With DFT-r2SCAN, we obtain for Co4Mn2GaSi (P4/nmm) (SL with (m, n) = (2, 2)) a density of states within about 0.4 eV of the Fermi level of 0.469 states/eV per atom, a spin polarisation near the Fermi level of 45.36 % and a largest spin moment on one atom of 3.101 μB.
Calculations on AuIn2 (P63/mmc) with r2SCAN+SOC yield a density of states within about 0.4 eV of the Fermi level of 0.359 states/eV per atom.
Calculations on CoNiAu2Cu2In2 (Pmmm) (SL with (m, n) = (2, 2)) with DFT-PBEsol (remark: not the ground state) yield a density of states within about 0.4 eV of the Fermi level of 0.566 states/eV per atom, a spin polarisation near the Fermi level of -22.83 % and a largest spin moment on one atom of 0.700 μB.
With HSEsol, we obtain for CoNiAlSi2 (P2/m) (SL with (m, n) = (1, 1)) a density of states within about 0.4 eV of the Fermi level of 0.176 states/eV per atom.